Simulation summary

Q: What does r2SCAN+rVV10 give for MoOCl4 adsorbed on clean Co(0001) surface (0.84 nm² periodic slab model) (remark: the adsorbed molecule has a nearly broken bond)?
A: The shortest Mo–Co distance between the molecule and the surface (Mo in the molecule, Co in the surface) is 2.47 Å, the shortest O–Co distance between the molecule and the surface (O in the molecule, Co in the surface) is 1.95 Å, the shortest Cl–Co distance between the molecule and the surface (Cl in the molecule, Co in the surface) is 2.33 Å, the maximum relative elongation of the molecule's Mo–Cl bonds on adsorption is 22 % and the sum of the Bader net atomic charges over the adsorbed molecule is -1.73 e.